Simulation summary

formula & symmetry & functional & volume [Å³/atom] \\
\hline
Cd$_{3}$SeTe$_{2}$ & Imm2 & Stillinger-Weber (force field) & 31.8 \\